Calculated properties

PBEsol on HSE06 geometries run on wurtzite AlN [P63mc], Ni on Al's site, charge -2, spin 1/2, about Cs symmetry, nucleus: Ni with 4 N at 2.06 to 2.18 Å, part of the defect and with the most spin (remark: transition-metal guests' couplings missed their lab check; the orbital term is left out, and may be large) finished: ⁶¹Ni anisotropic hyperfine interaction constant b (A_∥ = a + 2b) = -72.2 MHz
PBEsol on HSE06 geometries run on alpha-Al2O3 [R-3c], interstitial Ni, charge +1, spin 1/2, about Ci symmetry, nucleus: Ni with 6 O at 2.01 to 2.13 Å and 2 Al at 2.18 Å, part of the defect and with the most spin (remark: transition-metal guests' couplings missed their lab check; the orbital term is left out, and may be large) finished: ⁶¹Ni anisotropic hyperfine interaction constant b (A_∥ = a + 2b) = 85.1 MHz
PBEsol on HSE06 geometries run on C [Fd-3m], Ni on C's site, charge 0, spin 1, about C3v symmetry, nucleus: Ni with 4 C at 1.76 to 1.77 Å, part of the defect and with the most spin (remark: transition-metal guests' couplings missed their lab check; the orbital term is left out, and may be large) finished: ⁶¹Ni anisotropic hyperfine interaction constant b (A_∥ = a + 2b) = 36.5 MHz